Simulation summary

| compound | space group | case | theory | ionization potential (IP) [eV] |
|---|---|---|---|---|
| Pd3P2S8 | P-3m1 | 2D form, 3 layers | vdW-DF | 6.13 |